First-principles data

DFT-r2SCAN run on Ba3Fe2Sc2GePO5 (I4mm) finished: bulk modulus K = 87 GPa
DFT-r2SCAN run on Zn2InSbN4 (I-4) finished: bulk modulus K = 148 GPa
DFT-r2SCAN run on Tl3LuCd4Zn6Mn2Sc2S18 (R-3m) finished: bulk modulus K = 62 GPa
r2SCAN+U+rVV10 run on Mo2O2BrCl5 (Pc) finished: bulk modulus K = 17 GPa
DFT-r2SCAN run on Li4Ga3AlGe4 (P-4m2) finished: bulk modulus K = 59 GPa
DFT-r2SCAN run on V4AlC4 (I4/m) finished: bulk modulus K = 237 GPa
DFT-r2SCAN run on HfMoN (P4/nmm) finished: bulk modulus K = 268 GPa
r2SCAN+U run on Cu8Cr4Ge7O24 (P2/m) finished: bulk modulus K = 133 GPa
DFT-r2SCAN run on V3SiC2 (P6_3/mmc) finished: bulk modulus K = 237 GPa
DFT-r2SCAN run on Cs2CuF6 (I4/mmm) finished: bulk modulus K = 19 GPa
r2SCAN+rVV10 run on Li2C2O4·8H2O (P-1) finished: bulk modulus K = 28 GPa
DFT-r2SCAN run on MnFe2B2 (Cmmm) finished: bulk modulus K = 221 GPa